Task: estimate the rev-vdW-DF2 on r2SCAN+rVV10 geometries result for the reaction C=C + NH3 → C(NH2)-CH of one molecule with one C=C bond in hydrogenated amorphous carbon with 36 atomic percent hydrogen (simulated as C₉₆H₅₄) (at one 1.34 Å bond picked as typical, with the attacked C bonded to 1 H and 2 C, and the double bond's other C to 3 C at angles of 117° and 126° to the bond) (remark: the same calculation in r2SCAN+rVV10 missed its lab check on reaction energies; the glass is a bond-switching model).
Answer: E(product) − E(empty glass) − E(free molecule) 1.42 eV

Q: What does DLPNO-CCSD(T)/CBS//B3LYP-D4 plus ωB97M-V/SMD solvation give for Si–O bond cleavage in Si(OH)₃-OH via acid hydrolysis with H₃O⁺ in water (4 additional explicit H₂O, etchant at 1 mol L⁻¹, alternative pathway (associative) rather than the lowest found) (remark: this method missed its lab check; probably too high, as the hydronium must stay beside the bond)?
A: The Gibbs energy of activation at 25 °C taken as the largest increase from the reactants or any preceding minimum is 80.0 kJ/mol.

Task: estimate the r2SCAN ΔSCF result for an O atom (bonded to 3 Hf at 2.02 to 2.20 Å; 2.4 Å from the defect's centre; 3.2 Å into the monoclinic HfO2(001) from the electrode's outer plane) at an O vacancy (0.9 Å outside the electrode's outer plane) in a stack of TiN(111)/m-HfO₂(001)/TiN(111) stack (remark: atoms' shifts narrowly missed their lab check; one small model of the interface; the oxide's binding energies are probably too high).
Answer: Fermi-level-referenced O 1s binding energy (calibrated with one measured line) 531.19 eV

Task: estimate the rev-vdW-DF2 result for NiCp(NO) adsorbed on Ni-terminated δ-Ni2Si(100) (axes b < a < c) precovered with 4.8 I per nm² (1.05 nm² cell) (remark: this method missed its lab check on clean surfaces).
Answer: binding energy to the surface (negative if bound) -1.42 eV

Q: What does RPBE on r2SCAN geometries give for Mo on Pt's site at the coherent twin boundary on (111) in Pt (Fm-3m) (remark: not checked against measurements; the reference site may not be converged)?
A: The E_seg at the site nearest the fault plane, negative for binding is -0.055 eV.

Q: What does optB88-vdW on rev-vdW-DF2 geometries give for an ordered monolayer of the phosphonic acid C11H26NO3P (R-PO(OH)2 → RPO3H* + ½ H2, R = 11-aminoundecyl) on (111) face of bare iridium (surface density 3.93 molecules per nm², 1 in each cell) (remark: not checked against measurements; a thicker slab probably binds a little more strongly)?
A: The reaction energy per molecule relative to the uncoated surface and gas-phase molecules (negative = favorable) is -2.72 eV.

Q: What does r²SCAN give for Se substituting for P (Se(P)) in zinc blende BP?
A: The selenium Bader net charge at a total defect charge of +1 is -0.78 e.

Task: estimate the optB88-vdW on rev-vdW-DF2 geometries result for an ordered monolayer of the sulfonic acid C6H6O3S (R-SO3H → RSO3* + H*, R = phenyl, H* on a surface anion) on pristine α-Al₂O₃(11̄02) (remark: not checked against measurements; a small difference, which magnifies errors).
Answer: energy change per molecule added on taking the packing density from 2.74 to 4.11 per nm² (negative if energy is released) -4.0 eV

Q: What does HSE06 give for Hf on Y's site next to a vacancy of Y in cubic Y2O3 (Ia-3) (charge -1, spin 1/2, on the Y site with 6 O at a mean 2.28 Å and the Y site with 6 O at a mean 2.28 Å, about C1 symmetry, nucleus: Y with 6 O at 2.23 to 2.32 Å, 2.3 Å from the atom with the most spin) (remark: this charge is never the stable one; the isotropic part lacks core polarization)?
A: The isotropic hyperfine constant a of yttrium-89 is 6.50 MHz and the ⁸⁹Y dipolar hyperfine coupling constant T (A∥ = A_iso + 2T) is -0.43 MHz.

Q: What does r2SCAN ΔSCF give for an In atom (neighbours O at 2.06, 2.10, 2.14, 2.24 and 2.27 Å; nearest metal Zn at 3.22 Å; 2.65 Å from the defect) at interstitial H (charge +1; as a hydroxyl; nearest metals In at 2.5 Å, Ga at 2.6 Å, In at 2.7 Å, In at 2.7 Å and In at 2.7 Å) in amorphous In-Ga-Zn oxide (In:Ga:Zn = 3:1:1) (remark: not checked against measurements; a learned potential made the glass; without the cell's charged background, about 0.2 eV higher per unit of positive charge)?
A: The In 3d core-level binding energy shift relative to the In average in the defect-free film is 0.47 eV.

Q: What does r2SCAN+rVV10 give for the band of the bend of CH bonded to two C and two Mo (mixed with the bend of CH bonded to two C and Mo; C-C stretch of CH bonded to two C and Mo; the 4th highest in wavenumber of 7 such; 2 modes per cell) at the reacting site before the step C5H5* → C5H4* + H* (earlier: Cp is adsorbed alone) on clean (110) surface of molybdenum (cell area 1.1 nm²) (remark: such values missed their lab check in r2SCAN+rVV10)?
A: The lowest harmonic frequency in the band is 1029 cm^-1 and the ν̃_harm of the band's highest-wavenumber component is 1052 cm^-1.

Q: What does r²SCAN give for the Mn-on-Ru substitutional defect at a CsCl-type RuAl Σ5 (210)[001] symmetric tilt CSL boundary (segregant areal density 2.51 nm^-2)?
A: The shortest Mn-Al contact is 2.49 Å, the shortest Mn-Ru contact is 2.51 Å, the shortest Mn-Mn contact is 2.98 Å, the segregation-induced normal expansion of the grain boundary, relative to the undecorated boundary is -0.03 Å and the moment on the Mn solute atom is 3.47 μB.

Q: What does rev-vdW-DF2 give for an ordered monolayer of the phosphonic acid C6H7O3P (R-PO(OH)2 → RPO3H* + ½ H2, R = phenyl) on (110) face of bare copper (surface density 4.46 molecules per nm², 2 in each cell) (remark: not checked against measurements; a thicker slab binds a little more weakly; a proton has passed between the heads, so the equation gives their average form)?
A: The reaction energy per molecule relative to the uncoated surface and gas-phase molecules (negative = favorable) is -2.14 eV and the area-normalized reaction energy with respect to the uncoated substrate and the vapor (negative values favorable) is -9.6 eV/nm².

Task: estimate the r2SCAN+rVV10 result for the removal of one surface atom as SiCl3(g) on HCl-covered Si(100), 5.1 molecules/nm² adsorbed on the clean p(2×2) buckled-dimer reconstruction (1.18 nm² surface cell) (remark: not checked against measurements; a rebuilt layer, which a real surface needn't reach; an upper bound).
Answer: energy cost of removal at the easiest site found, with any ligands abstracted from the surface 3.16 eV

Task: estimate the PBEsol result for boundary diffusion of In in hcp Ru along the (101̄1)[12̄10] symmetric tilt boundary (remark: the same calculation in r2SCAN missed its lab check).
Answer: Q along [12̄10] (formation + migration) 3.75 eV, Q along [101̄2̄] (formation + migration) 4.54 eV, activation energy in the easiest direction minus the bulk value -1.29 eV and Qgb,min − Q_bulk + E_seg -1.65 eV

Q: What does PBEsol ΔSCF on r2SCAN+rVV10 geometries give for an O atom (bonded to 2 Si of the surface) of reacted N2O (split into N2 (with no bond to the surface) and O (on Si)) on adsorbate-free (100) surface of Si₀.₅Ge₀.₅ with p(2×2)-ordered tilted dimers (surface coverage 0.82 nm⁻²) (remark: not checked against measurements; one random arrangement of the alloy; other products may be lower)?
A: The chemical shift ΔEb of the oxygen 1s binding energy relative to oxygen bonded to nitrogen in N₂O vapour is -5.72 eV.

Task: estimate the HISS result for interstitial F neighboring a Si vacancy defect (Fᵢ–v(Si)) in 4H-SiC (P6₃mc, #186) (at the h site of Si, total magnetic moment 0 μ_B for q = +1 and 1 μ_B for q = 0) (remark: the same atoms are lower as another defect; the spin is unsure; this method missed its lab check).
Answer: donor level (+1/0) above Ev 0.37 eV and donor level (+1/0) below Ec 3.31 eV

Task: estimate the DD-r2SCAN result for S on O's site next to S on O's site in monoclinic HfO2 (P21/c) (in its lowest form at each charge) (remark: the supercell may bias an open shell's anisotropy; not checked against measurements).
Answer: linear strain dependence of the formation energy under in-plane biaxial tension on (001), defect charge -1, Fermi level pinned at the valence band edge -548 meV/% and linear coefficient of E_f(ε) for uniaxial stress in the [100] direction, ε > 0 in tension, charge state -1, εF at the VBM -118 meV/%

Q: What does PBEsol on HSE06 geometries give for Mg substituting for Ga neighboring Ge substituting for Ga (Mg(Ga)–Ge(Ga)) in β-Ga₂O₃ (C2/m, #12) (charge +1, spin 1/2, on the Ga site with 4 O at a mean 1.84 Å and the Ga site with 6 O at a mean 2.00 Å, about C1 symmetry, nucleus: Mg with 6 O at 1.99 to 2.11 Å, part of the defect, 2.1 Å from the atom with the most spin) (remark: the isotropic part lacks core polarization)?
A: The ²⁵Mg Fermi contact term a_iso is 1.46 MHz and the axial component b of the ²⁵Mg hyperfine tensor (A∥ = A_iso + 2b) is -0.16 MHz.

Q: What does HSE06-D3(BJ)//r2SCAN+rVV10 give for the reaction O-Sn(NMe2)3* + N2H4 → O-Sn(NMe2)2(NHNH2)* + HNMe2 (co-reactant's ligand exchange; following O-H* + Sn(NMe2)4 → O-Sn(NMe2)3* + HNMe2; the grafted Sn is bonded to one O of the surface) on α-cristobalite SiO₂(101) at a hydroxyl coverage of 4.9 nm⁻² (one OH per silanol Si) (1.63 nm² supercell) (remark: not checked against measurements)?
A: The adsorption energy prior to reaction (negative values indicate binding) is -0.78 eV, the net energy change from isolated reactants to isolated products is -0.10 eV, the reaction energy at the best site found, after byproduct desorption and relative to the separated reactants is -0.20 eV, the reaction energy from isolated reactants to adsorbed products (before desorption) is -0.71 eV and the gaseous product desorption energy is 0.61 eV.

Q: What does binary-encounter-Bethe (BEB) theory on G0W0 levels//ωB97X-D3(BJ) give for gaseous GeCl3 (name: trichlorogermyl radical) (remark: this method missed its lab check)?
A: The maximum total electron-impact ionization cross section is 13.4 Å².

Task: estimate the optB88-vdW//rev-vdW-DF2 result for RhH(CO)₄* → RhH(CO)₃* + CO* on Rh(111) precovered with 9.9 H atoms/nm² (surface cell area 1.01 nm²) (remark: the same calculation in rev-vdW-DF2 missed its lab check on clean surfaces' barriers).
Answer: transition-state energy referenced to the vapour-phase reactant -3.37 eV

Task: estimate the r2SCAN with HSE06 band edges result for Ti substituting for Ga (Ti(Ga)) in ordered Ga₀.₇₅Al₀.₂₅P (P4̄3m, #215) (ordered phase of the alloy, optimal growth conditions for incorporation, chemical potentials of -1.6 eV (Ti) and 0 eV (Ga) relative to their elemental references) (remark: the defect may not keep this charge in a larger cell; not checked against measurements).
Answer: formation energy at the VBM for charge state -2 6.67 eV

Q: What does RPBE on r2SCAN geometries give for Ta-site Pt in amorphous Ta₅₀C₂₅N₂₅ (mean across local environments, one per site) (remark: not checked against measurements; a learned potential made the glass; some hops differ from the host atom's; sites were chosen for an easy hop of the host's atom)?
A: The vacancy binding energy, Eb, with a neighbouring Ta vacancy (positive if attractive) is -0.35 eV.

Q: What does HSE06 give for C on O's site with added H near the interface of amorphous SiO2 on amorphous InGaZnO4 (model 2) (3.7 Å into the amorphous InGaZnO4 from interface 1) (remark: one site in one model; one charge is only metastable; the glass itself may hold the carrier; includes a wider rearrangement of the stack; an unsure charge correction; this method missed its lab check)?
A: The +3/+2 CTL referenced to the VBM of amorphous InGaZnO₄ is 3.11 eV.

Q: What does HSE06 on r2SCAN geometries give for an In atom (bonded to 5 O; to 6 O without the defect; 2.66 Å from the defect) at an O vacancy (charge +2; the missing O was bonded to 4 In; nearest metals In at 2.1 Å, In at 2.4 Å, In at 2.4 Å, In at 2.7 Å and In at 3.6 Å) in amorphous In-Ga-Zn-O (In:Ga:Zn = 10:1:1) (remark: such values missed their lab check, which had only other elements; a learned potential made the glass)?
A: The indium-115 quadrupolar coupling C_Q is -325 MHz.

Task: estimate the r²SCAN result for one extra Ti atom in TiSi (Pnma, #62) (occupying a Si site after displacing its Si atom) (remark: it's magnetic in only some functionals).
Answer: relaxation volume in a 192-site supercell 25.4 Å^3, minimum interatomic distance between the defect atom and Si 2.35 Å, QTAIM charge of the Ti defect atom 0.80 e and μ_Ti of the defect atom (local, > 0 if aligned with the cell moment) 0.46 μB

Task: estimate the r²SCAN result for InP (space group F-43m) doped with 3.1×10²⁰ cm⁻³ Tl occupying 1.56% of the In sublattice (periodic impurity array (q = 0), undoped r2SCAN+rVV10 latt. params., w/o SOC) (remark: not checked against measurements).
Answer: dopant scattering strength for electrons 0.88 eV from the band edge at scattering vector 0.93 Å⁻¹, as rms matrix element times cell volume 76 eV Å³

Q: What does r2SCAN+rVV10 give for a rearranged form of amorphous Si3N4 with F and NH, after adsorbing 3.4 HF per nm² (1.16 nm² cell) (remark: a rebuilt layer, which a real surface needn't reach; one patch of a glass that a learned potential made)?
A: The q_F from Bader charge analysis, averaged over added F with 1 Si in the first coordination shell is -0.87 e and the average F-Si distance for added F with 1 bonded Si neighbors is 1.587 Å.

Q: What does r²SCAN give for Zn on In's site with added H near the interface of amorphous HfO2 on amorphous In2O3 (3.1 Å into the amorphous In2O3 from interface 1) (remark: one site in one model; the glass itself may hold the carrier; involves a charge at which the stack's own anions bond to each other; its depth differs with its charge; the same calculation in HSE06 missed its lab check)?
A: The +2/0 CTL referenced to the VBM of amorphous In₂O₃ is 0.48 eV.

Task: estimate the HISS result for a B-for-Si substitution at a Si dangling bond whose Si is back-bonded to two C and one N, near the nitrided SiO₂/4H-SiC(112̄0) interface (distance 0.7 Å from interface 2 into 4H-SiC) (remark: one site in one model; shallow levels aren't counted).
Answer: charge state of lowest formation energy for EF from Ev to Ec of 4H-SiC 0.00 e

Q: What does rev-vdW-DF2 give for SiH3SiH2 adsorbed on Ru/Si-terminated CsCl-type RuSi(110) precovered with 8.2 Si per nm² (0.97 nm² cell) (remark: this method missed its lab check on clean surfaces; the surface itself rearranges; an adsorbed state may be short-lived; a bond is so stretched that an adsorbate may be little more than its pieces; the clean surface was searched harder than the layer)?
A: The change in adsorption energy relative to the clean surface (positive = weaker binding) is 1.54 eV.